Task: estimate the HSE06 hybrid DFT result for the (11-20) surface of AgTlO2 in R-3m (12.0 Å film).
Answer: electron affinity χ 5.06 eV

Task: estimate the vdW-DF2 result for a MgHgS2(100) slab in #33 (7.1 Å thick).
Answer: electron affinity χ 4.18 eV

Q: What does HSE06 hybrid DFT give for the (11-20) surface of KMnSbI6 in P312 (3.8 Å film) (remark: doubtful: a label or description may not fit the structure that was computed)?
A: The electron affinity χ is 4.40 eV.

Q: What does DFT-LDA give for a KTlO2(11-20) slab in #166 (6.9 Å thick)?
A: The electron affinity χ is 3.44 eV.

Task: estimate the GGA-PBEsol result for a SiGeO4(010) slab in #65 (12.3 Å thick).
Answer: electron affinity χ 5.49 eV

Q: What does HISS give for an isolated sheet of ZrTiSnS6 in #146 (layer number N = 1)?
A: The electron affinity χ is 5.85 eV.

Q: What does HSE06 hybrid DFT give for a (311)-oriented film of dilithium oxide (thickness of about 14 Å, with substitution of the outermost Li by Na)?
A: The electron affinity χ is 1.09 eV.

Q: What does r2SCAN meta-GGA give for the (010) surface of CsSnFBr2 in P21/m (10.9 Å film)?
A: The electron affinity χ is 2.49 eV.

Q: What does GGA-PBEsol give for the (001) surface of RbBeF3 in P212121 (12.5 Å film)?
A: The electron affinity χ is 0.78 eV.

Q: What does r2SCAN+D3(BJ) give for a sheet of ZrSn2S2Se4 in Cm (1 layer) (remark: doubtful)?
A: The electron affinity χ is 5.60 eV.

Q: What does HSE06 hybrid DFT give for the point defect V_Mn^{×} in a sheet of Ca2MnI6 (36-atom host supercell)?
A: The electron affinity χ is 6.87 eV.

Q: What does HISS give for a (11-20) film of BaMoF6 (about 11 Å thick (on the ordered crystal's own axes))?
A: The electron affinity χ is 5.70 eV.

Q: What does HSE06 hybrid DFT give for the (010) surface of Ca2LaTaO6 in C2/m (11.7 Å film)?
A: The electron affinity χ is 2.11 eV.

Task: estimate the r2SCAN+rVV10+SOC result for an isolated sheet of Ge2SnF8 in #12 (3 layers thick).
Answer: electron affinity χ 3.43 eV

Task: estimate the r2SCAN meta-GGA result for the (11-20) surface of SnSi3CGe3 in R3m (7.6 Å film).
Answer: electron affinity χ 4.79 eV

Q: What does r2SCAN meta-GGA give for a Mg2CdZnSe4(11-20) slab in #156 (8.3 Å thick)?
A: The electron affinity χ is 3.54 eV.

Task: estimate the TASK result for a KRhSe2(10-10) slab in #164 (6.6 Å thick).
Answer: electron affinity χ 3.62 eV

Q: What does r2SCAN meta-GGA give for the (001) surface of Cu2ZrS3 in C2/m (19.2 Å film)?
A: The electron affinity χ is 4.22 eV.

Q: What does mBEEF give for the (010) surface of Al2O3 in P21/c (6.0 Å film)?
A: The electron affinity χ is 3.41 eV.
Measurements on Al2O3 (phase not stated) find an electron affinity of 1.92 eV.

Q: What does r2SCAN+D3(BJ) give for a sheet of Sn2PtS6 in C2/m (2 layers)?
A: The electron affinity χ is 4.88 eV.

Task: estimate the PBE0@PBE result for an isolated sheet of Sn2GeS3.
Answer: electron affinity χ 2.55 eV

Task: estimate the MS-PBEl result for the (010) surface of Sr2ZnNAs in P21/m (6.0 Å film).
Answer: electron affinity χ 2.52 eV

Q: What does HSEsol+SOC give for a Pb2Cd2S3Te(010) slab in #8 (4.1 Å thick)?
A: The electron affinity χ is 3.12 eV.

Q: What does LAK give for a HfFe4Ge6(001) slab in #121 (13.0 Å thick)?
A: The electron affinity χ is 5.07 eV.

Q: What does DFT-LDA give for a PtGeS(100) slab in #29 (8.8 Å thick)?
A: The electron affinity χ is 4.98 eV.

Q: What does r2SCAN+D3(BJ)-ATM give for a silver gallium disulfide(010) slab in #33 (7.9 Å thick)?
A: The electron affinity χ is 3.94 eV.

Q: What does HSE06 hybrid DFT give for a Cu2CdGeS3Se(010) slab in #8 (11.7 Å thick)?
A: The electron affinity χ is 4.27 eV.

Task: estimate the HSE06 hybrid DFT result for a cobalt phosphosulphide(010) slab in #14 (10.7 Å thick).
Answer: electron affinity χ 4.46 eV

Task: estimate the TASK result for a (110)-oriented film of Ba2AuP (~8 Å thick, indexed on the ordered crystal's axes, outermost P replaced by Sb).
Answer: electron affinity χ 1.96 eV

Task: estimate the DFT-LDA result for a CsPdTe(010) slab in #12 (4.6 Å thick).
Answer: electron affinity χ 3.15 eV

Task: estimate the HSEsol result for an isolated sheet of SrH2S2 in #164 (layer number N = 1).
Answer: electron affinity χ 1.09 eV

Q: What does GGA-PBEsol give for a (10-11)-oriented film of rubidium hexachlorohafnate (≈12-Å-thick layer, film plane {111} in the underlying cubic frame)?
A: The electron affinity χ is 2.73 eV.